Simulation summary

When Bi2(SeO4)(TeO3)2 (C2/c) is measured, the density is 6.807 g/cm³ (calculated from unit cell, X-ray). At the r2SCAN meta-GGA level, Bi₂(SeO₄)(TeO₃)₂ (C2/c) shows a hull distance of 21 meV per atom, an E_coh of 3.79 eV per atom, a density ρ of 6.49 g/cm3 and a ΔEf with SOC of -1.042 eV per atom.
At the r2SCAN meta-GGA level, Ba₆Re₂ON₆ (R3̄) shows a Re–N nearest-neighbor distance of 1.81 Å and a Ba–O nearest-neighbor distance of 2.72 Å.